First-principles data

- Th₃SbO₅ in P4/nmm, (001) slab: r2SCAN+rVV10 E_vac − EF 5.73 eV
- KBaBe₃P₃ in P4/nmm, (001) slab: r2SCAN+rVV10 E_vac − EF 1.80 eV
- hexagonal YSi₂, (112̄1) slab: GGA-PBE E_vac − EF 3.98 eV; vs observed: YSi2 (phase not stated): work function 3.26 eV
- Rh₂Ge in Pnma, (013) slab: r²SCAN E_vac − EF 4.80 eV
- CsCl-type YRh, (211) slab: GGA-PBE E_vac − EF 3.11 eV
- La₄NiN in Cmcm, (010) slab, no spin: r²SCAN E_vac − EF 2.23 eV
- La₂Ir in I4/mcm, (211) slab: GGA-PBE E_vac − EF 2.70 eV
- RbCu₂Si in P6₃/mmc, (0001) slab: r2SCAN+rVV10 E_vac − EF 1.79 eV
- Y₂Hf₄Mo₉Re₃ in P3̄m1, (0001) slab: GGA-PBE E_vac − EF 2.71 eV
- Cs₂NiCuAs₂ in Pmc2₁, (010) slab, another cut: r²SCAN E_vac − EF 2.27 eV
- CsPt₂B₂ in I4/mmm, (001) slab: r2SCAN+rVV10 E_vac − EF 1.67 eV
- Mo₅N₆ in P6₃/mcm, (112̄0) slab: r²SCAN E_vac − EF 4.87 eV
- La2ThN3 in I4/mmm, (001) surface: GGA-PBE E_vac − EF 1.70 eV
- Hf2Te in I4/mmm, (112) surface: r2SCAN+rVV10 E_vac − EF 3.84 eV
- RePt in Pmma, (100) slab: GGA-PBE E_vac − EF 5.37 eV
- NiBe in Pm3̄m, (210) slab, no spin: r²SCAN E_vac − EF 4.66 eV
- KAcRh4As4 in P4/mmm, (001) surface: r2SCAN+rVV10 E_vac − EF 1.49 eV
- CrBe₃ in Pm3̄m, (111) slab, no spin: GGA-PBE E_vac − EF 4.78 eV
- LaPd₂Ga in Pnma, (001) slab: r²SCAN E_vac − EF 3.25 eV
- PaTe in R3̄m, (011̄2) slab: r²SCAN E_vac − EF 2.97 eV
- NaW4P5 in P63/mmc, (0001) surface: GGA-PBE E_vac − EF 1.81 eV
- α-Po, (101̄4) slab: r2SCAN+rVV10 E_vac − EF 4.35 eV
- Ni2Si in Pnma, (112) surface, no spin: r²SCAN E_vac − EF 4.84 eV; vs observed: Ni2Si (Pnma): work function 4.94 eV
- BaAgP in P4/nmm, (001) surface: r2SCAN+rVV10 E_vac − EF 1.70 eV